{"compound": "ZnInGaTe4", "space_group": "I-4", "system": "temperature: 300", "method": "DFT-HSE06", "maximum directional lattice thermal conductivity κ_lat at room temperature (BTE with HSE06 force constants) [W m⁻¹ K⁻¹]": 4.32, "κL,avg (300 K, isotopically pure, BTE, HSE06) [W m⁻¹ K⁻¹]": 4.31, "4ph share of the total scattering rate of heat-carrying phonons at room temperature (HSE06 phonon BTE) [%]": 9.0, "mean free path above which phonons carry half of the heat at room temperature (Boltzmann transport, HSE06) [nm]": 86.9, "BTE-calculated a-axis lattice thermal conductivity κL at room temperature at the HSE06 level [W m⁻¹ K⁻¹]": 4.32, "lattice thermal conductivity along the b axis at room temperature from the Boltzmann transport equation with HSE06 [W m⁻¹ K⁻¹]": 4.32}
{"compound": "Sr2Ge3O8", "space_group": "No. 186", "method": "DFT-HSE06", "maximum directional lattice thermal conductivity κ_lat at room temperature (BTE with HSE06 force constants) [W m⁻¹ K⁻¹]": 3.70}